Computed values

Compound; Symmetry; Case; Functional; Remark; Result; observed
SrMgPt2Si2(10-10) slab; P-3m1; thickness t = 11.0 Å; PET-OMAD-S (machine-learned potential); -; γ_surf 1.53 J m-2; -
Pb7S3Se4; C2/m; -; DFT (r2SCAN); doubtful; CBM effective mass 0.16 mₑ; -
Co3Pd2; P-6m2; Fe on the Co site (site 1 of 4), dopant: Fe, 16.7%; DFT (r2SCAN); -; "electronic density of states near the Fermi level (within about 0.4 eV) 0.884 states/eV per atom; degree of spin polarisation around EF -69.62 %; net spin magnetisation per cell 14.02 Bohr magnetons; largest atomic spin magnetic moment 3.153 Bohr magnetons"; -
PtAgCu5Al(11-20) slab; R3m; thickness t = 10.4 Å; MS-B86bl; -; electron work function 4.66 eV; -
Sc2Ti2BiSb; I4mm; neutral Sb vacancy, 30-atom cell, from the pure elements; hybrid DFT (HSE06); doubtful: it includes the strain energy of another functional's geometry; E_form 4.64 eV; -
Ge2Si3C3; Pm; neutral Si-on-Ge antisite defect (site 2 of 2), 32-atom supercell; DFT (LDA); -; electronic density of states near the Fermi level (within about 0.4 eV) 0.152 states/eV per atom; -
AgCuAl2S4; I-42m; Co substituting for Al, 1 in 8; DFT (PBEsol); -; energy of substitution 2.50 eV; -
Ni17Si; Amm2; two dopants in close proximity; SevenNet-l3i5 (machine-learned potential); -; pair interaction energy (negative = attractive) 0.180 eV; -
ordered SrMg0.5Zn0.5(11-20) slab; R3m; thickness t = 9.5 Å; DFT (r2SCAN); -; electronic density of states near the Fermi level (within about 0.2 eV) 1.015 states/eV per atom; -
K2Pt; Fm-3m; Sr substituting for K, 1 in 16; DFT (r2SCAN); -; "calculated largest energy gap near the Fermi level 1.362 eV; calculated highest occupied to lowest unoccupied eigenvalue gap 0.000 eV"; -
La2Pd6Al; P-3m1; -; DFT (r2SCAN); -; volume per atom 19.0 A^3/atom; -
Co2HfSi2; I4/mmm; -; PBEsol+DMFT; -; "maximum long-time d-shell magnetic moment in the paramagnetic phase 0.123 Bohr magnetons; largest unscreened (instantaneous) d-shell local moment 1.347 Bohr magnetons"; -
ordered HgS0.25Se0.5Te0.25; Pmm2; Ag on the Hg site (next to 2 Se and 2 Te), 1 of 16 replaced; hybrid DFT (HSE06); -; calculated highest occupied to lowest unoccupied eigenvalue gap 0.000 eV; -
Pd6AuIn8; R-3; -; PET-OMat-S (machine-learned potential); -; bulk modulus K 91 GPa; -
HfTaTi2Se8; C2/m; -; HSE06+D3(BJ); doubtful: it includes the strain energy of another functional's geometry; ΔEf -1.22 eV per atom; -
D024 TiPt3; P63/mmc; Cd on the Pt site (site 2 of 2), dopant: Cd, 8.33%; WC; -; electronic density of states near the Fermi level (within about 0.4 eV) 0.687 states/eV per atom; -
GaB2P2Sb; P3m1; As on the P site (next to 3 B and 1 Ga), 1 of 8 replaced; DFT (r2SCAN); -; "unit-cell edge length a 3.616 Å; c 8.926 Å; ⟨d⟩ from the doped site to its 4 NNs 2.287 Å; relative change in volume per atom 1.094 %"; -
ScZnGa5; P4/mmm; neutral Ga interstitial, 28-atom cell, from the pure elements; SevenNet-l3i5 (machine-learned potential); -; E_form 0.34 eV; -
Cu3Sn; Pm-3m; (111) surface, 6.6 Å film; DFT (LDA); doubtful; electron work function 4.79 eV; -
ordered Cd0.75Hg0.25Te; Amm2; S on the Te site (next to 4 Cd), 1 of 16 replaced; hybrid DFT (HSE06); -; "calculated largest energy gap near the Fermi level 1.010 eV; calculated highest occupied to lowest unoccupied eigenvalue gap 1.010 eV"; Cd0.75Hg0.25Te (alloy, F-43m): optical gap = 1.03 eV (film, electrodeposited, annealed at 300 C, optical absorption)
ScAlO3 perovskite; Pnma; (100) surface, 5.2 Å film; DFT (PBEsol); -; valence band maximum below the vacuum level 5.93 eV; -
Cu3AlS4; I-42m; -; hybrid DFT (HSE06); -; electronic density of states near the Fermi level (within about 0.4 eV) 0.506 states/eV per atom; -
Ti2InN; R3m; O on the N site, 1 of 7 replaced; BEEF-vdW; doubtful: the average over energy may be far from the value at the Fermi level itself, and can even change the other way; electronic density of states near the Fermi level (within about 0.4 eV) 0.548 states/eV per atom; -
LiHAlPO5; P-1; neutral Al vacancy (site 2 of 2), 36-atom supercell; DFT (PBEsol); -; "calculated largest energy gap near the Fermi level 5.790 eV; calculated highest occupied to lowest unoccupied eigenvalue gap 0.000 eV"; -